When the band of the Si-O stretch of OH bonded to Si (mixed with the motion of the slab's own bonds; Si-O stretch of O bonded to Mo and Si; the lower in wavenumber of 2 such; 5 modes per cell) at the reacting site after the step O-H* + O-MoCl4* → (O)2MoCl3* + HCl (earlier: MoCl5 binds at O-H and loses Cl as HCl) on amorphous SiO2 with 4.1 OH per nm² (1.5 nm² cell) is calculated with rev-vdW-DF2 (remark: such values missed their lab check in r2SCAN+rVV10; one small patch, and a learned potential made the glass; another conformer than in r2SCAN+rVV10; the product may have lower forms), the intensity-weighted band center in the harmonic approximation is 947 cm-1.